First-principles data

[r²SCAN+rVV10] aniline adsorbed on graphite(0001), non-dissociative adsorption, θ = 0.77 nm⁻²: shortest nonbonded distance from adsorbate C to surface C = 3.29 Å